Computed values

Calculations on C2H4K2N8O2 in P21/c with r2SCAN+rVV10 yield a nearest neighbours (O–H) of 0.99 Å, a nearest neighbours (N–N) of 1.31 Å, a nearest neighbours (C–N) of 1.34 Å and a nearest neighbours (K–O) of 2.74 Å.

With r²SCAN, we obtain for CuKHF6 in P1 an electrons per atom (filled shells, F 2p) of 5.5 and a band centre from the valence band top (filled shells, F 2p) of -1.77 eV.

With r²SCAN, we obtain for Ga3RuNi2 in P4/mmm a reflectance (450 nm) of 40 %, a reflectance (550 nm) of 48 %, a reflectance (633 nm) of 52 % and a reflectance (650 nm) of 54 %.

Calculations on MnNiLa2O6 in Fm-3m with r2SCAN+U yield a mean electron mass of 0.79 electron masses.

With r²SCAN, we obtain for Ta3MnFe8 in R3m an electrons per atom (filled shells, Ta 5d) of 4.1, a band centre from the Fermi level (filled shells, Ta 5d) of -2.73 eV, an electrons per atom (filled shells, Mn 3d) of 5.6, a band centre from the Fermi level (filled shells, Mn 3d) of -2.53 eV, an electrons per atom (filled shells, Fe 3d) of 6.8 and a band centre from the Fermi level (filled shells, Fe 3d) of -2.68 eV.

With r2SCAN+U shifted to the HSE06 gap, we obtain for CrBiF6 in R-3 a refractive index at 589 nm (across c) of 1.65 and a refractive index at 589 nm (along c) of 1.67.

With r2SCAN+rVV10, we obtain for Np2YRb3Te6 in C2/m a nearest neighbours (Y–Te) of 3.11 Å, a nearest neighbours (Np–Te) of 3.17 Å and a nearest neighbours (Rb–Te) of 3.61 Å.

With r2SCAN+U, we obtain for LiPuVF6 in P-31c a net moment of 0.00 μB per atom.

With HSE06, we obtain for PdAs2O6 in Pmna a calculated least direct gap of 3.77 eV and a calculated band gap with spin-orbit coupling of 3.69 eV.

With r²SCAN, we obtain for Co6Fe5Si in Immm a magnetisation of 2.18 T and a spin polarisation at Fermi level of -5 %.

With r²SCAN, we obtain for BiCsTeO6 in P312 a quadrupole coupling size (O) of 6.92 MHz and a highest NQR line (O) of 1.84 MHz.

With r²SCAN, we obtain for Rh6PdPt in C2/m a mean Bader basin volume (Rh) of 13.8 Å³, a mean Bader basin volume (Pd) of 13.9 Å³ and a mean Bader basin volume (Pt) of 15.6 Å³.

Calculations on Mo4Bi2LiRbO16 in C2/c with r²SCAN yield a mean Bader basin volume (Rb) of 24.4 Å³, a mean Bader basin volume (Li) of 3.4 Å³, a mean Bader basin volume (Bi) of 16.6 Å³, a mean Bader basin volume (Mo) of 9.9 Å³ and a mean Bader basin volume (O) of 14.7 Å³.

With r²SCAN, we obtain for Al5Cr2Hf in I4/mmm a reflectance (450 nm) of 51 %, a reflectance (550 nm) of 54 %, a reflectance (633 nm) of 55 % and a reflectance (650 nm) of 55 %.

Calculations on YMg6Ag4 in P-6m2 with r²SCAN yield a field gradient Vzz (Y) of -2.81 ×10²¹ V/m² and a field gradient's asymmetry (Y) of 0.00.

With r²SCAN, we obtain for Pr2Mn3Cu9P7 in P-6 a nearest neighbours (Cu–P) of 2.33 Å, a nearest neighbours (Mn–P) of 2.47 Å and a nearest neighbours (Pr–P) of 2.97 Å.